PbBPO5 (P3121), neutral H interstitial, 24-atom cell, from the pure elements by r2SCAN+rVV10 → E_form 2.97 eV
Na2HSI (P2_1/m) by HSE06 → unit-cell parameter a 7.182 Å, unit-cell parameter b 4.528 Å, unit cell dimension c 7.878 Å
Ru2Ir3Zn intermetallic (P4/mmm) by vdW-DF3-opt1 → density of states within about 0.2 eV of the Fermi energy 0.730 states/eV per atom
purple plague (AuAl2) (Fm-3m), Ti substituting for Au, 1 in 8 by MVS → density of states within about 0.4 eV of the Fermi energy 0.316 states/eV per atom
Ge2Si5C (P3m1), neutral C-on-Si antisite (site 4 of 5), 32-atom cell, from the pure elements by WC (remark: doubtful: it includes the strain energy of another functional's geometry) → E_form 0.97 eV
Y8Al intermetallic (I4/mmm), (100) surface plane, d_slab = 10.4 Å by SCAN+rVV10 → workfunction 3.15 eV
ScRhCoSi2 (scandium rhodium cobalt silicide) (I-4m2) by r²SCAN → unit-cell parameter a 3.861 Å, unit cell dimension c 9.709 Å, D_calc 6.034 g cm⁻³, average nearest-neighbor distance 2.435 Å, closest atom–atom distance 2.301 Å
(001)-oriented A15 Mo surface, d_slab = 3.1 Å by GGA-PBEsol → workfunction 4.33 eV [observed: Mo (bcc, Im-3m): work function 4.53 eV (single crystal, (001) face)]